First-principles data

Formula  Case  Method  Remark  Result
amorphous SiO2 with 4.1 OH per nm²  etch step (*O)3Si(OH) + HF(g) + HF(g) → (*O)3SiF + HF(g) + H2O(g) (HF replacing OH, with a second HF as the proton's relay), at a site where one Si atom starts bonded to O at 1.60, O at 1.63, O at 1.64, O at 1.64 Å, 1.45 nm² cell  transition-state theory on ωB97M-V//r2SCAN+rVV10  r2SCAN+rVV10 missed its lab check on barriers; one patch of a glass that a learned potential made; one site of one small amorphous model; the products lie above the transition state; the surface is metastable, as it has a lower form  log10 of the rate coefficient in s⁻¹ for crossing the activation barrier from the adsorbed state, 25 °C -1.2; log10 of the rate coefficient in s⁻¹ for crossing the activation barrier from the adsorbed state, 250 °C 4.1; log10 of the rate coefficient in s⁻¹ for crossing the activation barrier from the adsorbed state, 600 °C 6.8
otherwise H-covered Si(001)-2×1, with its top two layers of Ge  reaction Cl* + H* → HCl(g) (recombinative desorption; both atoms leave one Ge atom) with both atoms from the first of two neighbouring top atoms that aren't dimerised (GeH-Cl and GeH-H), 2.36 nm² cell  transition-state theory on r2SCAN+rVV10  this method missed its lab check on barriers  log10 of k in 1/s for the activated step at a temperature of 400 °C 0.5; log10 of k in 1/s for the activated step at a temperature of 600 °C 3.6; log10 of k in 1/s for the activated step at a temperature of 800 °C 5.5; log10 of k in 1/s for the activated step at a temperature of 1000 °C 6.8
slab of Si(111) whose top-layer atoms are each capped with one H  etch step (*Si)Si(OH)3 + H2O(g) + H2O(g) → *SiH + H2O(g) + Si(OH)4(g) (H2O breaking the last Si-Si back bond, with a second H2O as the proton's relay; once the site has reacted with 2 H2O), supercell cross-section 1.15 nm²  transition-state theory on HSE06-D3(BJ)//r2SCAN+rVV10 with a ωB97M-V cluster correction  r2SCAN+rVV10 missed its lab check on barriers  log10 of the rate constant of crossing the barrier in s⁻¹ (from an intermediate, 25 °C) -11.9; log10 of the rate constant of crossing the barrier in s⁻¹ (from an intermediate, 250 °C) -2.2; log10 of the rate constant of crossing the barrier in s⁻¹ (from an intermediate, 600 °C) 3.0